| Compound | Case | Functional | Remark | Result |
|---|---|---|---|---|
| Pca2₁ Hf₀.₅Zr₀.₅O₂ with 18.8% Ho on cation sites, compensated by vacancies on 4.69% of O sites | zero stress, single Hf₁₃Zr₁₃Ho₆O₆₁ SQS, single domain, axis 1 ∥ long axis, axis 3 ∥ P (fluorite reference) | r2SCAN+rVV10 | not checked against measurements; the polar phase is strongly distorted; a more distorted form of the stress-free polar phase is lower | elastic constant C11 311 GPa; elastic constant C22 388 GPa; elastic constant C33 369 GPa; elastic constant C23 132 GPa; elastic constant C13 96 GPa; elastic constant C12 133 GPa |
| lithium- and tantalum-codoped wurtzite GaN, with 4.17% and 4.17% of cation sites occupied, respectively | no applied stress, one SQS realization with cell contents Ga₄₄Li₂Ta₂N₄₈, uniformly poled (one domain) | r²SCAN | not checked against measurements | elastic constant C11 333 GPa; elastic constant C12 126 GPa; elastic constant C13 94 GPa; elastic constant C33 355 GPa; elastic constant C44 90 GPa |
| Mg- and Nb-codoped o-Hf₀.₅Zr₀.₅O₂ (Pca2₁), Mg at 6.25% and Nb at 12.5% of the cation sublattice | zero stress, single Hf₁₃Zr₁₃Nb₄Mg₂O₆₄ SQS, single domain, axis 1 ∥ long axis, axis 3 ∥ P (fluorite reference) | GGA-PBEsol | not checked against measurements | elastic constant C11 338 GPa; elastic constant C22 365 GPa; elastic constant C33 361 GPa; elastic constant C23 120 GPa; elastic constant C13 97 GPa; elastic constant C12 131 GPa |
| La- and Mo-codoped o-HfO₂ (Pca2₁), La at 12.5% and Mo at 6.25% of the cation sublattice | zero stress, single Hf₂₆La₄Mo₂O₆₄ SQS, single domain, axis 1 ∥ long axis, axis 3 ∥ P (fluorite reference) | LDA | not checked against measurements | elastic constant C11 318 GPa; elastic constant C22 349 GPa; elastic constant C33 350 GPa; elastic constant C23 137 GPa; elastic constant C13 116 GPa; elastic constant C12 137 GPa |